First-principles data

Formula, System, Method, Remark, Result
β-Si₃N₄ (0001) with surface densities of 6.0 nm⁻² for NH₂ and 6.0 nm⁻² for NH, "N atom (in a molecule with no bond to the surface; bonded to C and Mo; one of 2 alike) of intact adsorbed Mo(NtBu)2(NMe2)2, coverage = 0.67/nm2", r²SCAN ΔSCF on r²SCAN+rVV10 geometries, "its lab check passed, but had no case like this", "N 1s core ionization energy (relative to the vacuum level of the surface with no adsorbate, calibrated using one experimental peak) 401.51 eV; N 1s CLS relative to the substrate component 1.09 eV; initial-state contribution to the substrate-referenced nitrogen 1s binding-energy shift 1.62 eV; N 1s XPS shift due to final-state effects, measured from the substrate's own peak -0.53 eV"
(101) face of alpha-cristobalite SiO₂ carrying 4.9 hydroxyls per square nanometre as single silanols, "N atom (in C4H13N2OSi; bonded to 2 C and Si; one of 2 alike) of the adsorbed product of the step O-SiH(NMe2)2* + H2O2 → O-Si(NMe2)2(OH)* + H2O (earlier: SiH(NMe2)3 binds at O-H and loses NMe2 as HNMe2), coverage = 0.61/nm2", r²SCAN ΔSCF on r²SCAN+rVV10 geometries, "its lab check passed, but had no case like this; the product may have lower forms", "N 1s core ionization energy (relative to the vacuum level of the surface with no adsorbate, calibrated using one experimental peak) 404.28 eV"
bare m-ZrO₂(1̄11) surface, "N atom (bonded to N and O) of intact adsorbed N2O, coverage = 0.75/nm2", r²SCAN ΔSCF on r²SCAN+rVV10 geometries, "its lab check passed, but had no case like this; less sure, as electrons probably drifted into a level that the hole pulls down", "N 1s core ionization energy (relative to the vacuum level of the surface with no adsorbate, calibrated using one experimental peak) 411.25 eV"